formula, symmetry, case, functional, DOS within ~0.4 eV of EF [states/eV per atom]
LaCoBN, P4/nmm, "C substituting for B, 1 in 8", HISS, 0.060
Cu2ZnAlSe4, I-42m, -, DFT-PBEsol, 0.476